First-principles data

Q: What does DD-PBE0 on HSE06 geometries give for a Ca substitutional on In in bixbyite indium oxide [Ia3̄] (charge 0, spin 1/2, on the In site with 6 O at a mean 2.18 Å, about C1 symmetry, nucleus: In with 6 O at 2.13 to 2.29 Å, 4.83 Å from the atom with the most spin) (remark: a lower, rearranged state exists; the isotropic part lacks core polarization)?
A: The indium-115 isotropic HFC constant is -46.7 MHz and the anisotropic ¹¹⁵In hyperfine interaction constant b (A∥ = a + 2b) is 1.34 MHz.

Task: estimate the r2SCAN on HSE06 geometries result for Hf on In's site next to a vacancy of In in InGaZnO4 [P2/m] (Ga and Zn ordered in rows, charge -1, spin 1/2, on the In site with 6 O at a mean 2.19 Å and the In site with 6 O at a mean 2.19 Å, about C1 symmetry, nucleus: In with 6 O at 2.10 to 2.26 Å, 2.23 Å from the atom with the most spin) (remark: the isotropic part lacks core polarization).
Answer: indium-115 isotropic HFC constant -80.6 MHz and anisotropic ¹¹⁵In hyperfine interaction constant b (A∥ = a + 2b) -2.42 MHz